Simulation summary

amorphous oxide of In and Ga in the atomic ratio 3:1, O atom (bonded to 3 In and 1 Ga; 2.64 Å from the defect) at two interstitial H from a split H2 (charge 0; as one H on metal and a hydroxyl; the metals nearest to either H are In at 1.9 Å, In at 2.4 Å, Ga at 2.4 Å, In at 2.5 Å and In at 2.9 Å)
functional: HSE06 on r²SCAN geometries
remark: such values missed their lab check; a learned potential made the glass
electric quadrupole coupling constant C_Q of the O-17 nucleus: -2.81 MHz

AlN (aluminium nitride), nearest-neighbor Be(Al)–Mg(Al) pair, charge -1, spin 1/2, about Cs symmetry, nucleus: N with 1 Be at 1.85 Å and 3 Al at 1.87 to 1.88 Å, 2.77 Å from the atom with the most spin
functional: DD-PBE0 on HSE06 geometries
isotropic ¹⁴N hfcc: 13.0 MHz
dipolar hyperfine coupling T of ¹⁴N (A∥ = A_iso + 2T): 6.58 MHz
C_Q(¹⁴N): 1.06 MHz
spin-up minus spin-down electron count in the atom's Voronoi cell: 0.125 electrons

amorphous In-Ga-Zn-O (In:Ga:Zn = 2:3:1), Ga atom (bonded to 4 O; 2.53 Å from the defect) at interstitial H (charge -1; as H on metal; nearest metals Ga at 1.5 Å, Ga at 2.5 Å, Ga at 2.7 Å, In at 2.9 Å and In at 3.2 Å)
functional: r²SCAN
remark: not checked against measurements; a learned potential made the glass; usually not the lowest form at this charge; without the cell's charged background, about 0.2 eV higher per unit of positive charge; with the core hole its sign may differ
Ga 1s binding energy shift in the initial-state approximation, relative to the Ga mean in the pristine film: -0.03 eV
initial-state Ga 1s core-level shift (CLS) from the same atom's binding energy in the pristine structure: 0.01 eV

Ir(CH2CHCH2)(CO)3* → Ir(CH2CHCH)(CO)3* + H* on Ir(111) already carrying 3.1 × 10¹⁴ CH2CHCH2/cm², slab cell with a surface area of 1.61 nm²
functional: RPBE//rev-vdW-DF2
remark: the barrier may be far too high, as the path may not begin at the reactant's lowest pose
transition-state energy referenced to the vapour-phase reactant: 1.30 eV

H-doped ferromagnetic Ni(100) (one Ni site substituted, 1.7 Å below the surface), H off-centre in the vacancy, vacancy formation energy included
functional: rev-vdW-DF2
vertical position of H above the clean surface's outermost atoms: 0.51 Å
H displacement from the ideal lattice site: 2.20 Å
H–Ni nearest-neighbour distance: 1.80 Å
H Bader charge: -0.24 e
change in the slab's total magnetization: -0.8 Bohr magnetons
maximum host-atom displacement: 0.09 Å

Sn_6 adsorbed on TMS-functionalized α-cristobalite SiO2(101) (2.4 O-TMS and 2.4 OH groups per nm²), most favorable adsorption geometry found, cluster unreacted with the surface
functional: rev-vdW-DF2
remark: the same calculation in r2SCAN+rVV10 missed its lab check; may include a change of the surface itself; includes a change of depth between the clusters
ΔE of fission into supported clusters of size 4 and 2: 3.58 eV

gaseous SbH2(OiPr), name: dihydrido(isopropoxo)antimony
functional: binary-encounter-Bethe (BEB) theory on G0W0 levels//ωB97X-D3(BJ)
remark: this method missed its lab check
maximum of the total ionization cross section σ_ion(E) for electron collisions: 16.0 Å²

hydroxyl-terminated monoclinic HfO2 (-111) (terminal OH: 2.3 nm⁻², bridging OH: 2.3 nm⁻², H2O: 2.3 nm⁻²), surface O atom (bonded to H and Hf, and to Zr of the adsorbate; 0.1 Å below the adsorbate-free surface's top heavy atom; one of 2 alike) beside the adsorbed product of the step O-H* + ZrCp(NMe2)3 → O-Zr(C5H5)(NMe2)2* + HNMe2, adsorption density 0.76 nm⁻²
functional: HSE06 ΔSCF on r²SCAN+rVV10 geometries
remark: its lab check passed, but had no case like this; the product may have lower forms
O 1s binding energy (referenced to the vacuum level of the adsorbate-free surface, calibrated to one measured line): 535.77 eV
O 1s CLS relative to the substrate component: 1.05 eV